Simulation summary

gaseous EtNH2, name: ethylamine by G0W0@ωB97X-D3(BJ)//ωB97X-D3(BJ) → binding energy of the occupied level numbered 1 from the HOMO, degenerate sets counted once 9.6 eV, binding energy of the occupied level numbered 2 from the HOMO, degenerate sets counted once 12.6 eV, binding energy of the occupied level numbered 3 from the HOMO, degenerate sets counted once 13.2 eV, binding energy of the occupied level numbered 4 from the HOMO, degenerate sets counted once 14.4 eV, binding energy of the occupied level numbered 5 from the HOMO, degenerate sets counted once 14.8 eV, binding energy of the occupied level numbered 6 from the HOMO, degenerate sets counted once 15.4 eV
low-cristobalite SiO$_{2}$(101) (single-silanol coverage: 4.9 nm⁻²), band of the O-H stretch of hydrogen-bonded OH bonded to Mo (one mode per cell) at the reacting site before the step O-MoCl3(OH)* + H2O → O-MoCl2(OH)2* + HCl (earlier: MoCl5 binds at O-H and loses Cl as HCl, then H2O replaces the grafted group's Cl with OH, releasing HCl), slab model with a cell area of 1.6 nm² by PBEsol (remark: such values missed their lab check in r2SCAN+rVV10) → harmonic vibrational frequency 2582 cm^-1
amorphous In-Ga-Zn-O (In:Ga:Zn = 2:1:3), Zn atom (bonded to 4 O; 3.33 Å from the defect) at an O vacancy holding one H (charge +1; as H on metal; the missing O was bonded to 2 In and 2 Zn; nearest metals Zn at 2.0 Å, In at 2.1 Å, In at 2.4 Å, Zn at 2.5 Å and Zn at 3.5 Å) by r2SCAN (remark: not checked against measurements; a learned potential made the glass; without the cell's charged background, about 0.2 eV higher per unit of positive charge; with the core hole its sign may differ) → Zn 1s BE shift (initial state only) vs. mean Zn BE of the defect-free film -0.03 eV, Zn 1s binding energy shift in the initial-state approximation, relative to the same atom without the defect 0.03 eV
hydroxylated monoclinic ZrO2(001), with 7.5 bridging OH per nm², after replacing 3.7 OH per nm² by F, reaction OH(surface) + HF(g) → F(surface) + H2O(g), 1.07 nm² cell by rev-vdW-DF2//r²SCAN+rVV10 (remark: not checked against measurements) → average reaction energy from zero to this coverage -0.44 eV, average reaction energy from 1.9 per nm² to this coverage -0.43 eV
V_O + H near the interface of m-HfO$_{2}$(001) on amorphous SiO$_{2}$, distance to interface 2 = 0.5 Å, in m-HfO$_{2}$ by HSE06 (remark: one site in one model) → total spin magnetization in charge state -1 0.00 μB, minimum bond length at the H atom (H–Hf bond), charge state -1 1.977 Å, IAO atomic charge of H for the defect in charge state -1 -0.32 e
V_Al near the interfaces of SiO$_{2}$ on polar-terminated Al$_{0.25}$Ga$_{0.75}$N, 0.6 Å into the Al0.25Ga0.75N from interface 1, the metal face, (0001), of Al0.25Ga0.75N against SiO2, at a site bonded to 3 N + 1 O by HSE06 (remark: one site in one model; a broken-symmetry spin state) → total spin magnetization in charge state 0 1 μB, minimum cross-vacancy N-O distance, q = 0 2.84 Å, Hirshfeld spin on the main spin-bearing atom, N, q = 0 -0.77 μB
the aqueous cleavage of the Si-O bond of SiF3-OAl(OH)2(H2O) (a cluster model of a silicate of Al) by HF2⁻, 3 further explicit waters, etchant at 1 mol/L, associative path by PBE0-D3(BJ)/SMD//B3LYP-D4 (remark: this method missed its lab check; includes the metal's uptake of water; the metal may hold too few waters; forms with a further bridge, which can be much lower, were left out) → Gibbs energy change ΔG for forming the prereaction complex from the separated reactants at 25 °C -20.9 kJ/mol, activation free energy from the separated reactants to the first transition state (Si–F bond formation) at 25 °C 1.6 kJ/mol, relative free energy ΔG of the adduct IM1 at 25 °C (separated reactants taken as zero) -31.6 kJ/mol, ΔG(IM2) relative to isolated reactants (adduct, T = 25 °C) -24.2 kJ/mol, Gibbs free energy of the third transition state (Si–F bond formation with 2 H transfers) relative to the separated reactants at 25 °C 1.4 kJ/mol, relative Gibbs energy of intermediate 3 (adduct, 25 °C, separated reactants = 0) -45.6 kJ/mol
TaH$_{2}$Cl$_{3}$ + AlH$_{3}$ → TaH$_{3}$Cl$_{2}$ + AlH$_{2}$Cl (gas-phase ligand exchange) by ωB97M-V//ωB97X-D3(BJ) (remark: not checked against measurements) → enthalpy change of the reaction at 298 K -18.6 kJ/mol, Δ$_{r}$G(100 °C, 1 bar) -26.9 kJ/mol, Δ$_{r}$G(200 °C, 1 bar) -29.4 kJ/mol, Δ$_{r}$G(300 °C, 1 bar) -31.9 kJ/mol, Δ$_{r}$G(400 °C, 1 bar) -34.5 kJ/mol
CH$_{3}$CH$_{2}$O adsorbed on the (111) face of iridium with an existing adlayer of 3.1 acac/nm², 1.61 nm² cell, acac: acetylacetonate by rev-vdW-DF2 (remark: this method missed its lab check on clean surfaces; the layer has a lower arrangement that the search missed; the search may have missed a lower arrangement of the layer) → formation energy w.r.t. CH$_{4}$(g) + H$_{2}$O(g) + H$_{2}$(g) 2.01 eV
F on O's site in amorphous Ga2O3, at an O site originally bonded to Ga at 1.83 Å, Ga at 1.93 Å, Ga at 1.95 Å by DD-PBE0 (remark: a learned potential made the glass; not checked against measurements; one site in one model) → Fermi level, counted upwards from the conduction band minimum, at which the ion takes two electrons and parts into a neutral O vacancy and a distant ion (charge +1) -0.26 eV
clean GaAs(110), strained by −3.0% in its plane, reaction PH3(g) → PH2* + H* (dissociative adsorption; PH2 goes to the Ga atom and H to the As atom) at two bonded surface atoms (bare Ga and bare As), 1.27 nm² cell by rev-vdW-DF2//r²SCAN+rVV10 (remark: r2SCAN+rVV10 missed its lab check on barriers) → activation energy with respect to the adsorbed reactant 1.43 eV, transition state energy with respect to the isolated reactants 0.79 eV, activation energy of the reverse reaction 1.10 eV
4H-CSi, nitrogen–oxygen defect pair (NC–OC), hh configuration (hexagonal C site + hexagonal C site), total magnetic moment 1 μB for q = +2 and 0 μB for q = +1, metastable configuration for q = +1 by DD-r²SCAN (remark: the pair isn't bound at some charges; such barriers missed their lab check, and real ones can be far lower) → classical hole capture barrier at charge +1 from the configuration coordinate diagram 0.14 eV, E$_{b}$ (Marcus), hole capture, q = +1 0.33 eV
argutite (GeO$_{2}$), iridium-on-germanium substitution (IrGe), total spin moment of 2 μB in the +1 charge state and 1 μB in the 0 charge state by HSE06 (remark: such energies were too low in their lab check) → vertical PL energy, conduction band electron captured by the defect at q = +1 1.60 eV, vertical photoionization energy for electron emission from charge state 0 3.05 eV, vertical photoluminescence energy for hole capture at charge 0 0.72 eV, vertical photoionization energy for hole emission from charge state +1 2.18 eV
molybdenum at the coincidence interface of copper (111) with silicon-terminated 3C-SiC(111), one impurity atom per 0.72 nm², near-coincidence match of 13:9 surface cells, in-plane rotation 13.9°, misfit accommodated by straining SiC -1.4% and -1.4% by r2SCAN (remark: not checked against measurements; an idealized interface, with no sites tried inside the SiC; the conductor would break within itself first) → surface segregation energy E$_{seg}$^surf relative to substitution in bulk Cu, solute on the Cu fracture surface (negative if bound) -0.18 eV
amorphous In-Ga-Zn-O (In:Ga:Zn = 1:3:2), Zn atom (with a share of the trapped electrons; neighbours O at 1.98, 2.02 and 2.10 Å; nearest metal Ga at 2.47 Å; 1.61 Å from the defect) at an O vacancy with one H 3.9 Å away (charge -1; as H on metal; the missing O was bonded to 1 Ga and 3 Zn; the metals nearest to the vacant site are Ga at 1.6 Å, Zn at 1.6 Å, Ga at 2.0 Å, Ga at 3.2 Å and Ga at 3.3 Å) by HSE06 ΔSCF on r²SCAN geometries (remark: not checked against measurements; a learned potential made the glass; it may ionize in a larger cell; metals trap two of the electrons, and in HSE06 such forms are almost never as stable as charge +1; without the cell's charged background, about 0.2 eV higher per unit of positive charge) → zinc 2p core-level binding energy minus its mean value in the film without defects -0.61 eV
hydroxylated monoclinic HfO$_{2}$($\bar{1}$11) with terminal and bridging OH densities of 2.3 and 2.3 nm⁻² respectively, band of the Hf-O stretch of OH bonded to Hf (mixed with the motion of the slab's own bonds; one mode per cell) at the reacting site before the step O-H* + Ru(EtCp)(dmpd) → O-Ru(EtCp)* + Hdmpd (dmpd = 2,4-dimethylpentadienyl), slab model with a cell area of 1.3 nm² by r²SCAN+rVV10 (remark: such values missed their lab check in r2SCAN+rVV10; less sure, as it couples to atoms that were held) → harmonic vibrational frequency 538 cm^-1
otherwise bare GaP(110) surface, reaction CH3* + H* → CH4(g) (recombinative desorption) at two bonded surface atoms (Ga-CH3 and P-H), computational cell spanning 1.25 nm^2 by HSE06-D3(BJ)//r²SCAN+rVV10 (remark: its k-points omit Γ, so the gap may be too wide) → vacuum-referenced LUMO level of the slab after the step and desorption of any gaseous product -3.69 eV
wet-chemical oxidation of the Ge-Ge bond in the germanium model cluster GeH(OH)$_{2}$-GeH$_{3}$ by aqueous H$_{2}$O$_{2}$ containing NH$_{3}$, nonconcerted oxidation, 3 additional explicit H₂O, 1 M preformed etchant complex by r²SCAN-D4/SMD//B3LYP-D4 (remark: this method missed its lab check) → Gibbs energy change ΔG for forming the prereaction complex from the separated reactants at 25 °C 14.6 kJ/mol, free energy ΔG of the reaction intermediate referenced to infinitely separated reactants (adduct, 25 °C) 30.5 kJ/mol, G$_{rel}$ of TS2 (Ge–O formation + Ge–Ge scission + O–O scission + H transfer, 25 °C, zero at isolated reactants) 55.4 kJ/mol, ΔG$_{PC}$ relative to isolated reactants (T = 25 °C) -348.3 kJ/mol
SiH$_{2}$Cl$_{2}$* → SiHCl$_{2}$* + H* on Si-terminated NbSi$_{2}$(10$\bar{1}$2) with 13.7 Si/nm² preadsorbed, periodic surface cell of 1.53 square nanometres by harmonic transition-state theory on RPBE//rev-vdW-DF2 (remark: the surface itself rearranges; the layer has a lower arrangement that the search missed) → log10(k$_{rev}$/s⁻¹) at 300 °C, per site at unit coverages -2.3
Au monomer on bare InP(110), prior to any reaction with the substrate by r²SCAN+rVV10 (remark: this method missed its lab check) → energy gain on adsorption of an isolated atom, E(slab) + E(free atom) − E(adatom/slab) 2.62 eV
intermetallic Al$_{2}$Sc (Fd$\bar{3}$m), freestanding 1.83 nm thick membrane with (100) surface orientation, made, N = 19 layers, Al-terminated both sides, T = 300 K, current along the better-conducting in-plane <110> axis by PBEsol on rescaled r²SCAN geometries (remark: not checked against measurements) → Sharvin conductance per unit width 8.66 G₀/nm, ballistic conductance per unit area 0.369 ×10¹⁵ S/m², ballistic conductance per area normalized to the bulk value 0.677, conductivity relative to bulk at the same constant relaxation time 0.473
Al(N(CH3)3) adsorbed on Al/Cu-terminated θ-CuAl2(101) by optB88-vdW//rev-vdW-DF2 (remark: the same calculation in rev-vdW-DF2 missed its lab check) → formation energy (reference phases: Al(s), CH$_{4}$(g), NH$_{3}$(g), H$_{2}$(g)) 1.44 eV
Ga on Si's site near the interface of SiO2 on the polar faces of GaN, 1.3 Å into the amorphous SiO2 from interface 2, the N face, (000-1), of GaN against SiO2, at a site bonded to 1 N + 3 O by HSE06 (remark: one site in one model; a metastable level; this method missed its lab check; includes rebonding) → vertical trap level above E$_{V}$ of GaN, charge state 0 → -1 2.62 eV, relaxation energy after the vertical transition from charge 0 to -1 1.91 eV, mass-weighted structural difference between the equilibrium geometries in charge states 0 and -1 10.8 amu^½ Å
amorphous In-Ga-O with In:Ga = 2:1, O atom (of a hydroxyl; neighbours In at 2.18 Å (which has 4 O), In at 2.23 Å (6 O), In at 2.32 Å (7 O); H at 0.980 Å; 0.98 Å from the defect) at interstitial H (charge -1; as a hydroxyl; nearest metals In at 2.6 Å, In at 2.8 Å, In at 2.8 Å, In at 2.8 Å and Ga at 2.8 Å) by r2SCAN (remark: not checked against measurements; a learned potential made the glass; metals trap two of the electrons, and in HSE06 such forms are almost never as stable as charge +1; includes a lasting rearrangement of the glass; without the cell's charged background, about 0.2 eV higher per unit of positive charge; with the core hole its sign may differ) → O 1s BE shift (initial state only) vs. mean O BE of the defect-free film 0.04 eV, O 1s binding energy shift in the initial-state approximation, relative to the same atom without the defect 0.57 eV
HfF$_{4}$($\bar{1}$11) facet, reaction Hf* + 4 F* + 3 SiH4(g) → Hf vacancy + HfH3F(g) + 3 SiH3F(g) at a top Hf atom (originally bonded to 6 F), in-plane supercell area: 1.78 nm2 by r²SCAN+rVV10 (remark: this method missed its lab check on which materials etch) → overall reaction energy per atom removed 6.48 eV
F interstitial in amorphous In-Ga-Zn-O (In:Ga:Zn = 3:1:1), site where it relaxes to a fluoride ion in the -1 charge state, d(F–In) = 2.17, 2.29, 2.35 Å, E$_{F}$ = E$_{C}$, μ_F = ½E(F$_{2}$) by DD-PBE0 (remark: a learned potential made the glass; not checked against measurements; one site in one model) → ΔE$_{f}$ (charge -1) -3.49 eV
amorphous In-Zn-O with In:Zn = 1:2, O atom (bonded to 1 In and 3 Zn; 3.71 Å from the defect) at interstitial H (charge -1; as H on metal; nearest metals Zn at 1.7 Å, In at 2.0 Å, Zn at 2.7 Å, In at 2.8 Å and Zn at 2.9 Å) by LAK on r²SCAN geometries (remark: such values missed their lab check; a learned potential made the glass; usually not the lowest form at this charge; includes a lasting rearrangement of the glass) → NQCC C_Q for ¹⁷O 3.45 MHz
GaN (gallium nitride), germanium–nitrogen defect pair (Ge$_{Ga}$–N$_{i}$), total spin moment of 2 μB in the +2 charge state and 1 μB in the +1 charge state by HSE06 + one-dimensional multiphonon theory (remark: the pair isn't bound at some charges; the carrier changes its orbital on the way; such values missed their lab check badly, and real capture can be far faster) → hole-capture cross section of the +1 charge state at 300 K, direct multiphonon process 1.8e-19 cm², hole-capture cross section of the +1 charge state at 150 K, direct multiphonon process 2.8e-20 cm², hole-capture cross section of the +1 charge state at 450 K, direct multiphonon process 4.7e-19 cm², nonradiative hole capture coefficient at 300 K, direct multiphonon emission, for a centre initially in charge state +1 1.8e-12 cm³/s, E$_{a}$ of the hole-capture cross-section σ$_{p}$(T) around 300 K (initial charge state q = +1) 0.06 eV
the aqueous reaction HF + SiF3(OHf(OH)3) → SiF4 + Hf(OH)4, undissociated molecules at 1 mol/L in pure water, no explicit solvent by ωB97M-V/SMD//B3LYP-D4 (remark: checked against only a few measurements; the continuum hydrates HF too weakly) → ΔG of reaction (25 °C) 16.9 kJ/mol, reaction electronic energy 28.8 kJ/mol
clean (111) facet of bixbyite-structured In$_{2}$O$_{3}$, C atom (bonded to 3 H and Si; C-Si 1.88 Å) of intact adsorbed SiMe2(NMe2)2, at a coverage of 0.56/nm² by r²SCAN+rVV10 → d_C-H 1.09 Å, perpendicular height above the outermost heavy atom of the adsorbate-free substrate 3.7 Å
IrSi (iridium silicide) (Pnma), bromine interstitial migration, stable site: Br on an Si site with the Si kicked out, topmost saddle for [010] hopping, Br surrounded by 4 Si and 4 Ir, host Si pushed off-site by r2SCAN → net Bader charge of bromine -0.48 e, volume of the Br atom's Bader basin 17.2 Å³
complex formation in water (C$_{7}$H$_{6}$O$_{3}$ + [Hf(OH)$_{6}$]²⁻ → [Hf(C$_{7}$H$_{4}$O$_{3}$)(OH)$_{4}$]²⁻ + 2 H$_{2}$O), ligand, in any protonation state: salicylate by ωB97M-V/SMD//B3LYP-D4 with 12 explicit outer waters plus a DLPNO-CCSD(T) correction found without them (remark: not checked against measurements, and ωB97M-V/SMD's mean absolute error on binding constants is 2.5 log units; a structure keeps a stray imaginary mode) → logarithm of the equilibrium constant (log_10 K) at 25 °C 14.3